Computed values

[PBE0-D3(BJ)/SMD//B3LYP-D4] the aqueous cleavage of the V-O bond of VO(OH)2-OVO(OH)2 (a cluster model of V2O5) by OH⁻, 3 further explicit waters, etchant at 1 mol/L, hydrolysis (remark: this method missed its lab check; includes the metal's uptake of water; the metal may hold too few waters; forms with a further bridge, which can be much lower, were left out): Gibbs free energy of the product complex relative to the separated reactants at 25 °C = -50.1 kJ/mol
[DFT (r2SCAN)] arsenic-doped diamond (Fd-3m, 0.781% of C sites substituted, 1.4×10²¹ cm⁻³), neutral dopants arranged periodically, fixed undoped r2SCAN cell, without spin-orbit interaction (remark: not checked against measurements): doped-to-undoped band velocity ratio at the Fermi surface, corrected for supercell band folding = 0.99, spectral weight of the band crossing EF after unfolding = 78 %, As character of the band at the Fermi surface = 8.3 %, fraction of the band on the replaced host atom prior to doping, at the Fermi surface = 0.8 %
[DFT (r2SCAN)] Ar at the coincidence interface of Cu(111) with β-Si3N4(0001), one solute atom per 0.50 nm², matched at 9:1 surface cells, rotated by 0°, Si3N4 strained by -0.3% and -0.3% (remark: this method missed its lab check; an idealized interface, with no sites tried inside the Si3N4; the conductor would break within itself first; the fracture surfaces are metastable): Rice-Wang change in cleavage work per impurity atom (negative when embrittling), impurity left on the Cu side of the cleaved interface = -3.79 eV, solute-induced change in work of separation, with the solute on the Cu side after fracture = -1.22 J/m2
[rev-vdW-DF2] elementary step (CH3)3CNH2* → CH3C(CH2)(CH3)NH2* + H* on CO-covered Ru(0001) with 7.9 preadsorbed CO per nm², simulation cell of 1.02 nm² in the surface plane: carbon-hydrogen distance in the activated complex (bond being broken) = 1.60 Å, rigid-slab imaginary frequency at the first-order saddle point, given as a positive number = 941 1/cm, q_Bader(ads) at the TS = 0.14 e, zero-point energy contribution to the forward activation barrier = -0.15 eV